cubic BAs, vanadium on the boron site, M_tot = 2 μ_B at q = 0, M_tot = 3 μ_B at q = -1, metastable state at q = -1 by DD-r²SCAN -> (0/1−) CTL above the VBM 1.66 eV, (0/1−) CTL below the CBM 0.22 eV
zinc-blende ZnS (space group F-43m), vacancy of Zn, net spin 1 μB at charge +1 and 0 μB at charge 0 by DD-r²SCAN -> (1+/0) CTL above the VBM 0.40 eV, (1+/0) CTL below the CBM 3.54 eV
diamond (C), aluminum–carbon defect pair (Al_C–C_i), ground-state configuration in each charge state by DFT (r2SCAN) (remark: the spin is unsure) -> (0/1−) CTL above the VBM 1.83 eV, pressure coefficient of the (0/-1) transition level relative to the valence band maximum 10 meV/GPa, pressure coefficient of the (0/-1) transition level relative to the conduction band, as depth below the CBM -5 meV/GPa
amorphous HfO2 with one added Au atom, ground-state site in each structural model, averaged over models by DD-PBE0 on r²SCAN geometries (remark: not checked against measurements; a learned potential made the glass) -> (3+/1+) CTL above the VBM 1.59 eV, (1+/1−) CTL above the VBM 3.60 eV
O_i in low-density a-InGaZnO4 (ρ = 5.53 g/cm³), at a site where it rests at charge 0 as a peroxide ion, with O bonded to Zn at 1.89 Å, In at 2.10 Å, and O bonded to Ga at 1.88 Å, Zn at 2.13 Å by hybrid DFT (HSE06) (remark: a learned potential made the glass; not checked against measurements, and a related check on crystals missed; one site in one model) -> (0/2−) CTL above the VBM 1.33 eV
wurtzite GaN, beryllium–vacancy defect pair (Be_Ga–V_Ga), M_tot = 3 μ_B at q = -1, M_tot = 2 μ_B at q = -2, metastable state at q = -2 by HISS (remark: the spin is unsure; this method missed its lab check) -> (1−/2−) CTL above the VBM 2.19 eV, (1−/2−) CTL below the CBM 1.87 eV
zinc-blende InSb, iridium on the indium site by DD-RSH-CAM (remark: an unsure finite-size correction; spin-orbit coupling matters here, and is left out; less sure for a partly filled d or f shell; this method missed its lab check) -> (1+/0) CTL above the VBM 0.13 eV, (1+/0) CTL below the CBM 0.30 eV
ordered Hf0.5Zr0.5O2 (space group Cmmm, orthorhombic), barium on the hafnium site by r²SCAN with HSE06 band edges + a polaron self-interaction correction (remark: the host's gap may be too narrow; the carriers probably lie mostly on the host's atoms) -> (1−/2−) CTL above the VBM 1.02 eV, (1−/2−) CTL below the CBM 4.28 eV